Calculated properties

thermal ALD MoSi2 (substrate: hexagonal MoSi2(10-11), termination: Si, pulse order: MoOCl4, SiH4), doses: 10 Pa for 2 s then 100 Pa for 10 s, with 5 s purges / a mean-field microkinetic model on optB88-vdW//rev-vdW-DF2 (worse than guessing on published processes) (remark: this model missed its lab check; some by-products' volatility is assumed; saturation is unsure, as dense layers rebuild the surface; self-limited growth; the amount may depend on the film's assumed reach) / net Mo growth per cycle at 400 °C 1.2 atoms/nm² / net Si growth per cycle at 400 °C 2.3 atoms/nm²